Calculated properties

TiSn7O16 (space group Immm, no. 71), vanadium incorporated on the tin sublattice
functional: derived from HSE06, and from the study of a defect (r2SCAN, against HSE06's band edges)
absolute energy offset of the vanadium acceptor level from the closer of the valence and conduction band edges: 0.44 eV

orthorhombic lutetium molybdate, vanadium incorporated on the lutetium sublattice
functional: derived from HSE06, and from the study of a defect (r2SCAN, against HSE06's band edges)
absolute energy offset of the vanadium acceptor level from the closer of the valence and conduction band edges: 1.24 eV